Crystal & Symmetry & Functional & Remark & Result \\
\hline
CrCu$_{2}$GeSe$_{4}$ & Pmn2$_{1}$ & MACE-MPA-0 (machine-learned potential) & without LO-TO splitting & highest Γ-point phonon frequency 227 1/cm \\
CsRbAgBi intermetallic & Amm2 & DFT (r2SCAN) & - & bulk modulus 14 GPa \\